Calculated properties

amorphous SiO2 with 1.4 free OH per nm², etch step (*O)2Si(OH)2 + H2O(g) → (*O)Si(OH)3 + *OH (H2O breaking the Si-O back bond; once the site has reacted with 1 H2O), at the Si that starts bonded to O at 1.61, O at 1.63, O at 1.63 and O at 1.64 Å, whose 1.61 Å bond breaks, 1.45 nm² cell by HSE06-D3(BJ)//r²SCAN+rVV10 (remark: r2SCAN+rVV10 missed its lab check on barriers; one patch of a glass that a learned potential made; one site of one small amorphous model; the surface is metastable, as it has a lower form) -> activation barrier (from the adsorbed state) 1.68 eV, transition-state energy (relative to the separated reactants) 0.99 eV, reverse barrier 1.36 eV
monoclinic HfO2 in P21/c, V on Hf's site, charge +1 by r²SCAN + T-matrix (remark: not checked against measurements; the defect's scattering is probably a little low; a charged defect's resonance can depend on the cell's size; the host's anharmonic force constants fit less well than usual) -> lowest resonant phonon-scattering frequency (sharp or broad, from the scattering phase shifts) 6.3 THz